Formula & Symmetry & Functional & Result \\
\hline
Ag$_{2}$GaAl & R3m & r2SCAN meta-GGA & lightness (L*) 90; CIELAB red-green coordinate a* 1; CIELAB yellow-blue coordinate b* -1; chroma in the CIE L*a*b* colour space 1 \\
NaFeIn$_{2}$F$_{6}$ & Fm$\bar{3}$m & r²SCAN+U & Curie–Weiss θ -5.6 K \\
KTlCdBr$_{6}$ & P312 & r²SCAN+rVV10 & theoretical lowest direct energy gap with spin–orbit effects 1.89 eV \\
Ba$_{4}$Ga$_{2}$Al$_{3}$ & C2/m & r2SCAN meta-GGA & shear modulus μ 16.6 GPa; Young's modulus 40.2 GPa; Poisson's ratio ν 0.21; volumetric mass density 4.36 g/cm³; bulk modulus of elasticity 22.6 GPa; elastic anisotropy index Aᵁ 0.49 \\